thermal ALD of Cu on Cu(111) from Cu(hfac)(cod), then O2, then H2, doses: 10 Pa for 2 s then 100 Pa for 10 s then 100 Pa for 10 s, with 5 s purges, cod: 1,5-cyclooctadiene, hfac: hexafluoroacetylacetonate | a mean-field microkinetic model on optB88-vdW//rev-vdW-DF2 (worse than guessing on published processes) (remark: this model missed its lab check; the precursor already loosens a ligand as it lands; the model has no sink for the precursor's carbon, so any that stays limits growth; saturation is unsure, as dense layers rebuild the surface; self-limited growth; growth that counts as self-limited may still rise with the dose) | net number of Cu atoms deposited per unit area per cycle at 300 °C 7.2 atoms/nm² | net number of Cu atoms deposited per unit area per cycle at 400 °C 3.2 atoms/nm²